compound, symmetry, theory, remark, CBM effective mass [mₑ]
BiSbTe2Br2, "Pm, No. 6", rVV10, -, 0.18
K2MgGeO4, I-4, r2SCAN+D3(BJ), -, 0.42
K2CaZrS4, "P2/m, No. 10", mBJ, -, 0.88
K3Sc3Se2STe3, "Cm, No. 8", DFT-PBEsol, doubtful, 0.62
YCuSSe, "Cmm2, No. 35", r2SCAN+SOC, -, 0.36
CdHgZn2Te2Se2, "P2, No. 3", r2SCAN+D3(BJ)+SOC, -, 0.07
AgZn2AlSO3, Cm, r2SCAN+D4, -, 0.24
BaPO3, "Fm-3m, No. 225", SCAN, -, 0.32
Ba2As2O7 (barium pyroarsenate), "Imma, No. 74", TM, -, 0.31
KCuH2, I-42d, HSE12+SOC, -, 0.40
LaY5Sc2O12, "P1, No. 1", SG4, -, 0.59
NaLi2P, R3m, DFT (LDA), -, 0.17
Sc2InAuO6, P-1, SOGGA11, -, 2.54
Rb2PdSSe, "Imm2, No. 44", DFT (LDA), -, 0.67
MgSbO3, "R-3, No. 148", DFT (LDA), -, 0.75
Cs2Ca2SbBi, "P4mm, No. 99", HISS+SOC, -, 0.20
CdAt3, "C2, No. 5", DFT (r2SCAN), -, 0.41
Ca2HgZnSe4, "R3m, No. 160", DFT-PBEsol, -, 0.11
AuPN2, "I-42d, No. 122", DFT (r2SCAN), -, 0.48
AgAlGeSe3S, "P1, No. 1", hybrid DFT (HSE06), -, 0.23
MgAs2, "I4122, No. 98", DFT-PBEsol, -, 0.12
LiZn2ScSe4, "I-42m, No. 121", vdW-DF2, -, 0.26
KAuO2, C2/m, TASK, -, 1.22
GaB3As3Sb, "P3m1, No. 156", EV93, -, 0.31
Mg2SiTe2Se2, "Fmm2, No. 42", r2SCAN+D4, -, 0.66
Mg3Zn3S2Se2Te2, "C2, No. 5", mBEEF, -, 0.20
Ga5P2AsSb2, "I-4m2, No. 119", DFT (r2SCAN), -, 0.07
Fr2Na3Br4Cl, C2/m, DFT-PBEsol, -, 0.32
SrZnO2 (strontium zinc oxide), "Cmcm, No. 63", DFT-PBEsol, -, 0.31
RbAlBr6, P1, DFT (r2SCAN), doubtful, 2.15
Ca2HgZnTe4, "R3m, No. 160", vdW-DF2, doubtful: the gap is so narrow that the bands may be inverted, 0.06
ZnN6, "C2, No. 5", HISS+SOC, doubtful, 1.45